tetragonal NiYSi3 in I4mm | DFT-r2SCAN | Y 4d projected DOS at the Fermi level (states/eV per Y atom) 0.27 | Ni 3d projected DOS at the Fermi level (states/eV per Ni atom) 0.18 | Si 3p projected DOS at the Fermi level (states/eV per Si atom) 0.16
rhombohedral Cu2PtMgSc4 in R-3m | DFT-r2SCAN | Sc 3d projected DOS at the Fermi level (states/eV per Sc atom) 0.86 | Pt 5d projected DOS at the Fermi level (states/eV per Pt atom) 0.11 | Cu 3d projected DOS at the Fermi level (states/eV per Cu atom) 0.098
tetragonal Pt9Pd2Nb in P4/mmm | DFT-r2SCAN | Nb 4d projected DOS at the Fermi level (states/eV per Nb atom) 0.47 | Pd 4d projected DOS at the Fermi level (states/eV per Pd atom) 1.15 | Pt 5d projected DOS at the Fermi level (states/eV per Pt atom) 1.10
tetragonal Sn3InAu4Ba2 in P-4m2 | DFT-r2SCAN | Ba 5d projected DOS at the Fermi level (states/eV per Ba atom) 0.51 | Au 5d projected DOS at the Fermi level (states/eV per Au atom) 0.10 | In 5s projected DOS at the Fermi level (states/eV per In atom) 0.098 | In 5p projected DOS at the Fermi level (states/eV per In atom) 0.50 | Sn 5s projected DOS at the Fermi level (states/eV per Sn atom) 0.049 | Sn 5p projected DOS at the Fermi level (states/eV per Sn atom) 0.54
monoclinic La6SbAs3S2 in C2/m | r2SCAN+rVV10 | S 3p projected DOS at the Fermi level (states/eV per S atom) 0.044
rhombohedral SnCdAsP in R3m | r2SCAN+rVV10 | Cd 4d projected DOS at the Fermi level (states/eV per Cd atom) 0.007 | Sn 5s projected DOS at the Fermi level (states/eV per Sn atom) 0.009 | Sn 5p projected DOS at the Fermi level (states/eV per Sn atom) 0.007 | As 4s projected DOS at the Fermi level (states/eV per As atom) 0.004 | As 4p projected DOS at the Fermi level (states/eV per As atom) 0.033 | P 3p projected DOS at the Fermi level (states/eV per P atom) 0.098
trigonal Ga7Ag4Cu in P-3m1 | DFT-r2SCAN | Cu 3d projected DOS at the Fermi level (states/eV per Cu atom) 0.12 | Ag 4d projected DOS at the Fermi level (states/eV per Ag atom) 0.053 | Ga 4s projected DOS at the Fermi level (states/eV per Ga atom) 0.086 | Ga 4p projected DOS at the Fermi level (states/eV per Ga atom) 0.27
Ba2MnZn2As2O2 in I4/mmm | DFT-r2SCAN | Ba 5d projected DOS at the Fermi level (states/eV per Ba atom) 0.026 | Mn 3d projected DOS at the Fermi level (states/eV per Mn atom) 0.10 | Zn 3d projected DOS at the Fermi level (states/eV per Zn atom) 0.001 | As 4s projected DOS at the Fermi level (states/eV per As atom) 0.001 | As 4p projected DOS at the Fermi level (states/eV per As atom) 0.012 | O 2p projected DOS at the Fermi level (states/eV per O atom) 0.050